The B–Si complex (B_{N}–Si_{B}) in h-BN [P63/mmc] (at the measured lattice, charge +1, atom: B with 2 B at 1.57 Å and 1 Si at 1.85 Å, part of the defect) was studied in DFT (r2SCAN), where its Bader charge of B (ground state) equals -1.27 e and its change in the Bader charge of B (from the perfect crystal) equals -3.49 e. Within ωB97M-V/SMD//B3LYP-D4, the breaking of the Ge-O bond in a cluster model of SiGe, GeH2(SiH3)-OH, on reaction with F⁻ in the aqueous phase (3 additional explicit water molecules, 1 M etchant, associative mechanism) (remark: this method missed its lab check; the change with temperature is unreliable; rough, as its top isn't a saddle) is found to have a log10 of the Eyring rate per bond in s⁻¹ (80 °C, 1 mol/L of etchant) of -1.4. Within hybrid DFT (HSE06), the S–Zr complex (S_{O}–Zr_{Hf}) in m-HfO2 (charge -1, spin 1/2, on the O site with 3 Hf at a mean 2.08 Å, about C1 symmetry, nucleus: Hf with 7 O at 2.05 to 2.25 Å, 3.3 Å from the atom with the most spin) is found to have a net spin on the atom (in its Voronoi cell) of 0.028 electrons and a net d spin on the atom (in its PAW sphere) of 0.027 electrons. the gas-phase dissociative electron attachment e⁻ + Nb(OEt)2 → Nb(OEt) + OEt⁻ was studied in CCSD(T)//ωB97X-D3(BJ) (remark: not checked against measurements), where its thermochemical threshold energy at 0 K equals 3.73 eV.